| Compound | System | Method | Remark | Result |
|---|---|---|---|---|
| MgO(100) surface without adsorbates | one impact of a neutral 25 eV Ar atom, normal incidence, on a line 1.09 Å from O and 1.11 Å from Mg, both at the top, slab at 0 K, depth measured down from the highest host atom, negative above it | r²SCAN molecular dynamics | the total energy wasn't well conserved; one trajectory, not a mean | total kinetic energy of the slab atoms after 38.1 fs 10.86 eV; total kinetic energy of the slab atoms after 79 fs 5.65 eV; total kinetic energy of the slab atoms after 129.9 fs 8.48 eV; total kinetic energy of the slab atoms after 154.5 fs 8.38 eV; total kinetic energy of the slab atoms after 165.7 fs 8.36 eV; total kinetic energy of the slab atoms after 188.1 fs 7.55 eV |
| heavily oxygen-doped AlN (P63mc, 6.25% of the nitrogen replaced, 3.0×10²¹ dopant atoms/cm³) | without spin-orbit coupling, periodic arrangement of neutral dopant atoms, undoped bulk r2SCAN cell dimensions | DFT (r2SCAN) | not checked against measurements | ΔE_C on doping, lowest sublevel of the split edge -0.662 eV; unfolded spectral weight of the lowest component of the split conduction band minimum 74 %; doping-induced energy shift of the second level from the bottom of the split CB edge manifold 0.542 eV; fraction of conduction-band-edge spectral weight in the second lowest of the split levels 23 % |
| N on O's site near the interface of amorphous HfO2 on amorphous In3GaZn2O8 | 0.5 Å into the amorphous HfO2 from interface 1, at a site bonded to 2 Hf + 1 In + 1 Zn, Fermi level at the VBM of amorphous In3GaZn2O8, against N2 molecules and O2 molecules | HISS | one site in one model; not checked against measurements | defect formation energy E_f for q = 0 5.41 eV; defect formation energy E_f for q = -1 6.74 eV |
| fluorinated wurtzite ZnO(0001), with 5.6 bridging F per nm² | etch step *ZnF + *O + HF(g) + HF(g) → *ZnF-F + *O-H + HF(g), where F is shared with Zn and Zn (HF splitting its H-F bond over ZnF and O, with a second HF as the proton's relay), at a site with one O that starts bonded to Zn at 1.95, Zn at 2.01, Zn at 2.04 and Zn at 2.05 Å, 1.08 nm² cell | r²SCAN+rVV10 | the polar slab has an unscreened field | highest occupied level of the slab relative to the vacuum level before reaction -6.81 eV; vacuum-aligned LUMO level of the starting slab -5.22 eV; vacuum-referenced energy of the slab's highest occupied state after reaction and desorption of any volatile product -6.93 eV; slab LUMO energy vs. vacuum after reaction, with any gas-phase product removed -5.30 eV |